crystal & symmetry & system & method & remark & result \\
\hline
clean silicon (100) surface with p(2×2) dimer buckling & - & band of the rock of CH3 bonded to Si (mixed with the antisymmetric Si-C stretch of CH3 bonded to Si; the 2nd highest in wavenumber of 3 such; 2 modes per cell) at the reacting site after the step SiMe3Cl → SiMe3* + Cl*, cell area 1.2 nm² & PBEsol & not checked against measurements; the product may have lower forms; rough, from few k-points & IR intensity per cell summed over both in-plane directions 8.9 km/mol \\
4H-SiC & P63mc & Al on Si's site next to interstitial C, 4H polytype, charge 0, spin 1/2, on the quasi-cubic site of Si, about Cs symmetry, nucleus: Al with 5 C at 1.94 to 2.17 Å, part of the defect, 2.17 Å from the atom with the most spin & HSE06 & the isotropic part lacks core polarization & smallest-magnitude principal component of A(²⁷Al) -5.73 MHz; intermediate-magnitude principal component of A(²⁷Al) -6.03 MHz; ²⁷Al principal hyperfine constant Aii (largest in magnitude) -6.83 MHz \\